hexagonal Cu2Si [P-62m, hexagonal], (10-10) surface, film thickness 4.0 Å / HISS (remark: doubtful) / mean density of states in a window of roughly ±0.2 eV centred on EF 0.304 states/eV per atom